When Y3PtIn3Sn2 in P-62m is calculated with r²SCAN, the bulk modulus B is 72 GPa.
When Ga4AuCoSc2 in Amm2, #38 is calculated with r²SCAN, the bulk modulus B is 116 GPa.
We ran r2SCAN+U on CoCr2GeO6 in R3 and found that its bulk modulus B is 221 GPa.
When Hf3C2N in Immm, #71 is calculated with r²SCAN, the bulk modulus B is 259 GPa.